harmonic transition-state theory on RPBE//rev-vdW-DF2 predicts that the reaction Mo(CH2CHCH2)Cp(CO)2* → Mo(cyclo[CCHCHCHCH])(CH2CHCH2)(CO)2* + H* on Mo(110) precovered with 11.4 O per nm² (1.75 nm² cell) (remark: the layer has a lower arrangement that the search missed; the layer rearranges into a higher form than its reference, and a lower one may exist; may be too fast, as any rise to the separated fragments isn't counted) has a log10 of the reaction probability per collision from the gas (300 °C, if the layer doesn't block it) of -39.4.